Simulation summary

Q: What does r²SCAN+U give for SrLaTiO4 [Aem2, no. 39]?
A: The field gradient Vzz (Sr) is -5.84 ×10²¹ V/m², the field gradient's asymmetry (Sr) is 0.53, the quadrupole coupling size (Sr) is 43.1 MHz, the highest NQR line (Sr) is 7.01 MHz, the field gradient Vzz (La) is -14.9 ×10²¹ V/m² and the field gradient's asymmetry (La) is 0.56.

Task: estimate the r²SCAN+rVV10 result for Rb2DyYSe4 [P2/m].
Answer: field gradient Vzz (Y) 1.31 ×10²¹ V/m² and field gradient's asymmetry (Y) 0.03

Q: What does r²SCAN+rVV10 give for TlCuZrTeS2 [Cmcm, no. 63]?
A: The field gradient Vzz (Zr) is 5.12 ×10²¹ V/m², the field gradient's asymmetry (Zr) is 0.29, the quadrupole coupling size (Zr) is 21.8 MHz, the highest NQR line (Zr) is 6.43 MHz, the field gradient Vzz (Te) is 6.70 ×10²¹ V/m² and the field gradient's asymmetry (Te) is 0.99.

Task: estimate the r²SCAN result for Ta2FeGa3 [P63/mmc, no. 194].
Answer: field gradient Vzz (Ga) -6.10 ×10²¹ V/m², field gradient's asymmetry (Ga) 0.39, quadrupole coupling size (Ga) 25.2 MHz and highest NQR line (Ga) 12.9 MHz

Q: What does r²SCAN give for La3Ag2Ga3 [Cmcm, no. 63]?
A: The field gradient Vzz (Ag) is 9.68 ×10²¹ V/m² and the field gradient's asymmetry (Ag) is 0.28.

Q: What does r²SCAN+rVV10 give for RbBiMnSe3 [P21/m]?
A: The field gradient Vzz (Rb) is -1.75 ×10²¹ V/m², the field gradient's asymmetry (Rb) is 0.57, the quadrupole coupling size (Rb) is 5.63 MHz, the highest NQR line (Rb) is 2.97 MHz, the field gradient Vzz (Bi) is -9.86 ×10²¹ V/m² and the field gradient's asymmetry (Bi) is 0.19.

Task: estimate the r²SCAN+rVV10 result for RbAcMnSe3 [P21/m, no. 11].
Answer: field gradient Vzz (Rb) 1.85 ×10²¹ V/m², field gradient's asymmetry (Rb) 0.95, quadrupole coupling size (Rb) 5.98 MHz, highest NQR line (Rb) 3.41 MHz, field gradient Vzz (Mn) -3.04 ×10²¹ V/m² and field gradient's asymmetry (Mn) 0.58

Task: estimate the r²SCAN result for Hf2Zr7Rh2 [C2/m, no. 12].
Answer: field gradient Vzz (Hf) -11.6 ×10²¹ V/m², field gradient's asymmetry (Hf) 0.90, quadrupole coupling size (Hf) 947 MHz, highest NQR line (Hf) 185 MHz, field gradient Vzz (Rh) -8.38 ×10²¹ V/m² and field gradient's asymmetry (Rh) 0.30